Calculated properties

Task: estimate the r²SCAN+rVV10 result for SnGe3S4 (No. 6) (+2.4% (001) biaxial strain).
Answer: unit-cell edge length a 4.538 angstrom, cell parameter along the b axis 3.783 angstrom, cell parameter along the c axis 10.55 angstrom, density 4.263 g/cc, average nearest-neighbor distance ⟨dNN⟩ 2.457 angstrom and shortest Sn–neighbor distance in the first coordination shell 2.619 angstrom

Q: What does r2SCAN meta-GGA give for Ga5InBa4Si2 (No. 44)?
A: The unit-cell edge length a is 4.381 angstrom, the cell parameter along the b axis is 20.68 angstrom, the cell parameter along the c axis is 7.645 angstrom, the density is 5.125 g/cc and the average nearest-neighbor distance ⟨dNN⟩ is 2.831 angstrom.

Task: estimate the GGA-PBEsol result for AlGaScN3 (No. 44).
Answer: unit-cell edge length a 3.001 angstrom, cell parameter along the b axis 4.342 angstrom, cell parameter along the c axis 8.953 angstrom, density 5.229 g/cc, average nearest-neighbor distance ⟨dNN⟩ 2.068 angstrom and shortest N–neighbor distance in the first coordination shell 2.032 angstrom

Q: What does r2SCAN meta-GGA give for PbZrBa2O6 (No. 225) (-1% axial strain in the [111] direction)?
A: The unit-cell edge length a is 8.470 angstrom, the density is 7.314 g/cc, the average nearest-neighbor distance ⟨dNN⟩ is 2.268 angstrom, the shortest Ba–neighbor distance in the first coordination shell is 2.980 angstrom, the longest Ba–neighbour distance in the first coordination sphere is 3.007 angstrom and the avg. transverse strain εT is 0.274 %.

Task: estimate the r2SCAN meta-GGA result for RhLa2 (No. 166) (-0.8% (0001) biaxial strain).
Answer: unit-cell edge length a 4.213 angstrom, cell parameter along the c axis 18.84 angstrom, density 6.550 g/cc, average nearest-neighbor distance ⟨dNN⟩ 2.867 angstrom, shortest Rh–neighbor distance in the first coordination shell 2.867 angstrom and longest Rh–neighbour distance in the first coordination sphere 2.867 angstrom

Q: What does r2SCAN meta-GGA give for Al2ZrZn3Ir6 (No. 71)?
A: The unit-cell edge length a is 4.319 angstrom, the cell parameter along the b axis is 6.111 angstrom, the cell parameter along the c axis is 12.89 angstrom, the density is 14.60 g/cc, the average nearest-neighbor distance ⟨dNN⟩ is 2.599 angstrom and the shortest Zr–neighbor distance in the first coordination shell is 2.711 angstrom.

Task: estimate the r2SCAN meta-GGA result for Ga2InN3 (No. 119) (+1.5% axial strain in the [001] direction).
Answer: unit-cell edge length a 3.272 angstrom, cell parameter along the c axis 14.33 angstrom, density 6.414 g/cc, average nearest-neighbor distance ⟨dNN⟩ 1.998 angstrom, shortest N–neighbor distance in the first coordination shell 1.968 angstrom and longest N–neighbour distance in the first coordination sphere 2.142 angstrom

Task: estimate the GGA-PBEsol result for RbK2NbO4 (I-42m).
Answer: unit-cell edge length a 5.923 angstrom, cell parameter along the c axis 9.970 angstrom, density 3.044 g/cc and average nearest-neighbor distance ⟨dNN⟩ 2.169 angstrom